Calculated properties

According to PBE+SOC, rhombohedral Sb in R-3m, No. 166 (P = 1 GPa) (remark: doubtful) has a density of states within about 0.2 eV of the Fermi level of 0.063 states/eV per atom.